When Sc4RuIn3 (space group P4/mmm) is calculated with r2SCAN meta-GGA (remark: metallic, and in good metals electrons carry most of the heat), the B/G ratio is 2.16, the longitudinal speed of sound is 4.67 km/s, the speed of sound (transverse waves) is 2.50 km/s, the mean sound velocity v_m is 2.79 km/s, the θ_Debye is 302 K and the minimum lattice contribution to the thermal conductivity is 0.71 W m⁻¹ K⁻¹.

When Sr2AlSbTe5 (space group Cmc21) is calculated with r²SCAN+SOC, the r2SCAN E_g w/ SOC is 1.18 eV.

We ran r2SCAN meta-GGA on pseudowollastonite-type BaGeO3 and found that its energy separation ΔE to the next valence band is 0.00 eV.

We ran r2SCAN meta-GGA on Fe2Pt5Ge (space group Pbam) and found that its Pt–Ge nearest-neighbor distance is 2.56 angstrom and its Fe–Pt nearest-neighbor distance is 2.66 angstrom.

We ran r2SCAN meta-GGA on MgIr2Ga3 (space group Cmmm) and found that its Ir–Ga nearest-neighbor distance is 2.53 angstrom and its Mg–Ir nearest-neighbor distance is 2.75 angstrom.

We ran r2SCAN meta-GGA on LaMg11Pt (space group C2/m) and found that its color coordinate L* is 88, its a* is 0.00, its yellowness (b*) is 4 and its CIE 1976 a,b chroma is 4.

When CsTiPS5 (space group #2) is calculated with r²SCAN+rVV10, the band center ε_3p − E_VBM of occupied S states is -2.10 eV.

When Ti4GaGeN2 (space group #187) is calculated with r2SCAN meta-GGA, the modulus of elasticity in shear is 110 GPa, the Young's modulus of elasticity is 274 GPa, the Poisson ratio (ν) is 0.24, the calculated density is 5.86 g/cm3, the bulk modulus (K) is 176 GPa and the universal anisotropy factor A_U is 0.13.

We ran r2SCAN meta-GGA on MgAgAuIn (space group F-43m) and found that its bulk modulus is 91 GPa.

We ran r²SCAN+SOC on K2NaGaO3 (space group #67) and found that its spin splitting of the valence band is 0.00 meV, its α (VB spin splitting) is 0.00 eV Å, its conduction-band spin splitting is 0.00 meV and its conduction-band spin-splitting constant α is 0.00 eV Å.

When Ba2MnSi2O7 (space group #15) is calculated with r²SCAN+U, the conduction-band effective mass along b is 0.44 m_e, the electron m* at 13° relative to the c axis is 0.47 m_e and the electron mass in a direction 13° away from the perpendicular to the b–c plane is 0.49 m_e.

When Cu4Au3 (space group #139) is calculated with r2SCAN meta-GGA, the Re(ε) at 633 nm is -12 and the ε_2 at 633 nm is 7.7.

We ran r2SCAN meta-GGA on Mn3Ga2Al (space group #65) and found that its Mn 3d electron count per atom (filled states) is 5.8, its barycentre of the filled part of the Mn 3d band referenced to the Fermi energy is -2.48 eV, its Ga 4s electron count per atom (filled states) is 1.1, its barycentre of the filled part of the Ga 4s band referenced to the Fermi energy is -7.25 eV, its Ga 4p electron count per atom (filled states) is 2.6 and its barycentre of the filled part of the Ga 4p band referenced to the Fermi energy is -3.76 eV.

When Tl2MnPaS4 (space group #10) is calculated with HSE06 hybrid DFT, the calculated band gap is 0.00 eV.

We ran r2SCAN meta-GGA on Y2Zn5Si (space group Cmcm) and found that its V_zz at the Si nucleus is -0.78 ×10²¹ V/m² and its Si-site field-gradient asymmetry parameter is 0.63.

We ran r2SCAN meta-GGA on LiBa2Fe2N3 (space group #15) and found that its V_zz at the Li nucleus is -0.54 ×10²¹ V/m², its Li-site field-gradient asymmetry parameter is 0.05, its size of the Li NMR quadrupolar coupling C_Q is 0.527 MHz, its Li NQR frequency ν_NQR (highest line) is 0.263 MHz, its V_zz at the Ba nucleus is -10.8 ×10²¹ V/m² and its Ba-site field-gradient asymmetry parameter is 0.30.

We ran HSE06 hybrid DFT on Tl2MnBr4Cl (space group P4/mmm) and found that its calculated band gap in one spin channel is 4.00 eV.

We ran r2SCAN meta-GGA on Ta3FeRu4 (space group #47) and found that its Bader partial charge averaged over Ta sites is 1.31 e, its Bader partial charge averaged over Fe sites is 0.38 e and its Bader partial charge averaged over Ru sites is -1.08 e.

We ran r2SCAN meta-GGA on Sc2Zn6Si3 (space group #189) and found that its bare Drude plasma energy is 2.24 eV, its minimum unscreened plasma energy over polarizations is 2.12 eV, its lowest bulk plasmon energy is 14.90 eV, its total solar absorptance of an opaque surface is 43 %, its luminous transmittance T_lum for a 10 nm thin film is 12 % and its width of the energy range where the principal components of Re ε differ in sign is 0.00 eV.

When TiRuIr6 (space group #123) is calculated with r2SCAN meta-GGA, the bare Drude plasma energy is 5.93 eV, the localised surface plasmon Q factor (−ε_1/ε_2) for 633 nm light is 0.12, the total solar absorptance of an opaque surface is 29 %, the luminous transmittance T_lum for a 10 nm thin film is 9 %, the width of the energy range where the principal components of Re ε differ in sign is 0.00 eV and the mean imaginary part of the interband dielectric function from 800 to 2500 nm is 72.

When Ca3Mn2SbO9 (space group #2) is calculated with HSE06 hybrid DFT, the largest unsigned sphere-projected magnetic moment among manganese sites is 3.35 Bohr magnetons.

When Ti4TaAl3 (space group #123) is calculated with r2SCAN meta-GGA, the volume scaling exponent of the magnetic moment is 16.1 and the bulk modulus (K) is 124 GPa.

We ran r2SCAN meta-GGA on Mg(NO3)2 (space group #205) and found that its Bader partial charge averaged over Mg sites is 1.79 e, its Bader partial charge averaged over N sites is 0.94 e and its Bader partial charge averaged over O sites is -0.61 e.

When Mg2NiPt9 (space group #123) is calculated with r2SCAN meta-GGA, the net magnetic moment μ is 0.00 μB per atom.